{"formula": "RbAlTe2", "sg": "C2/c", "xc": "DFT-HSE06", "calculated minimum direct band gap [eV]": 2.86, "calculated fundamental gap including spin–orbit effects [eV]": 2.81}
{"formula": "K2Ba5Pt4Zn4C12", "sg": "P-3m1", "xc": "r2SCAN+rVV10", "calculated density [g cm⁻³]": 6.04, "energy relative to competing phases [meV per atom]": 15, "cohesive energy (E_coh) [eV atom⁻¹]": 5.43, "density of states at the Fermi level [per eV per atom]": 0.29}